Computed values

Formula, Space group, Method, Result
Ga3IrY3, C2/m, r2SCAN, Ir–Ga nearest-neighbor distance 2.49 Å; closest Ga–Ga contact distance 2.58 Å; Y–Ga nearest-neighbor distance 2.98 Å
ScY2Ca, P4/mmm, r2SCAN, Y–Sc nearest-neighbor distance 3.33 Å; closest Ca–Ca contact distance 3.71 Å
Al2Ni2Y, I4/mmm, r2SCAN, Ni–Al nearest-neighbor distance 2.37 Å; Y–Al nearest-neighbor distance 3.10 Å
Al2Ni2Sc, P4/nmm, r2SCAN, Ni–Al nearest-neighbor distance 2.33 Å; Sc–Ni nearest-neighbor distance 2.87 Å
Al2GaSc6, P4_2/mnm, r2SCAN, Sc–Ga nearest-neighbor distance 2.83 Å; Sc–Al nearest-neighbor distance 2.93 Å
VK2CsSe4, I-42m, r²SCAN+rVV10, V–Se nearest-neighbor distance 2.28 Å; K–Se nearest-neighbor distance 3.16 Å; Cs–Se nearest-neighbor distance 3.70 Å
YLa2C6, C2/m, r2SCAN, closest C–C contact distance 1.29 Å; Y–C nearest-neighbor distance 2.46 Å; La–C nearest-neighbor distance 2.62 Å
NbRuPdPt, Pmmm, r2SCAN, Nb–Ru nearest-neighbor distance 2.73 Å; Pd–Pt nearest-neighbor distance 2.73 Å
In2Ag2Pd2ZrMg, P-4m2, r2SCAN, Ag–In nearest-neighbor distance 2.82 Å; Mg–Ag nearest-neighbor distance 2.82 Å; Pd–In nearest-neighbor distance 2.82 Å; Zr–Pd nearest-neighbor distance 2.82 Å
ZrNbAlC, P-6m2, r2SCAN, Nb–C nearest-neighbor distance 2.21 Å; Zr–C nearest-neighbor distance 2.27 Å; Nb–Al nearest-neighbor distance 2.88 Å; Zr–Al nearest-neighbor distance 3.02 Å
NASICON-type Ti4SnP6O24, -, r2SCAN, P–O nearest-neighbor distance 1.53 Å; Ti–O nearest-neighbor distance 1.87 Å; Sn–O nearest-neighbor distance 2.53 Å
Mn2PO4Cl, Pna2_1, r²SCAN+U, P–O nearest-neighbor distance 1.53 Å; Mn–O nearest-neighbor distance 2.09 Å; Mn–Cl nearest-neighbor distance 2.48 Å
ZnIn, P63/mmc, r2SCAN, closest Zn–Zn contact distance 2.53 Å; Zn–In nearest-neighbor distance 2.83 Å
Nd3MoO7, P212121, r²SCAN+U, Mo–O nearest-neighbor distance 1.85 Å; Nd–O nearest-neighbor distance 2.30 Å
Ir2NiTe4, Fd-3m, r2SCAN, Ni–Te nearest-neighbor distance 2.47 Å; Ir–Te nearest-neighbor distance 2.66 Å
MgO, P42/mnm, r2SCAN, Mg–O nearest-neighbor distance 1.95 Å